DFT results

Compound	Functional	Remark	Mo-C separation at the saddle point for the dissociating bond [angstrom]	Imaginary frequency of the transition state (magnitude, rigid slab) [cm-1]	net Bader charge of the adsorbate at the transition state [e]	ZPE(TS) − ZPE(reactant state) [eV]
Mo(C6H6)(ads) → Mo(ads) + C6H6(ads) on Mo(321)	rev-vdW-DF2	the barrier may be far too high, as the path may not begin at the reactant's lowest pose; DFT didn't follow the whole path	2.76	28	-0.93	0.02